First-principles data

The (0 2 1) surface plane of HfTi3N (space group Pmn21, orthorhombic) was studied in r²SCAN, where its surface energy γ equals 2.21 J/m2.

Within r2SCAN+rVV10, the (1 0 0) surface plane of trirutile MgTa2O6 is found to have a surface energy γ of 1.52 J/m2.

Within r²SCAN, the (100) surface of ScGa15Mo8O48 (space group Fmm2) (remark: may be polar) is found to have a surface energy γ of 0.87 J/m2.

The (021) surface of YScAl (space group Cmcm) was studied in r²SCAN, where its surface energy γ equals 1.38 J/m2.

The (21-30) surface of NbMn2 (space group P63/mmc) was studied in r²SCAN, where its surface energy γ equals 2.38 J/m2.

The (2 0 1) surface plane of Na2In2SiS6 (space group Cc, monoclinic) was studied in r2SCAN+rVV10 (remark: perhaps lowered by a distortion), where its surface energy γ equals 0.52 J/m2.

Within r²SCAN, the (100) surface of Cu8MnAl7O16 (space group C2/m) is found to have a surface energy γ of 0.93 J/m2.

The (0 1 2) surface plane of Pb5Ti5O14 (space group P1, triclinic) was studied in PBEsol, where its surface energy γ equals 0.76 J/m2.

Within r²SCAN, the (001) surface of Ta5W (space group C2/m) is found to have a surface energy γ of 2.85 J/m2.

Within r2SCAN+rVV10, the (0001) surface plane of portlandite (Ca(OH)2) is found to have a surface energy γ of 0.25 J/m2. In experiments on Ca(OH)2 (P-3m1), the mean surface energy is 1.18 J/m² (heat of solution).

Within r²SCAN, the (021) surface of Y3Cu5 (space group Cmcm) is found to have a surface energy γ of 1.29 J/m2.

Within r²SCAN, the (0 0 1) surface plane of Sc5Te4Se (space group C2/m, monoclinic) is found to have a surface energy γ of 0.64 J/m2.